Computed values

Q: What does r²SCAN give for Hf at the Rh Σ3 (112)[1-10] symmetric tilt GB (fcc) (Rh substitutional site, 1.4 Å off the boundary plane, 1 solute/0.71 nm²) (remark: this method missed its lab check)?
A: The ΔE_seg (bulk Rh substitutional reference, negative = exothermic segregation) is 0.11 eV.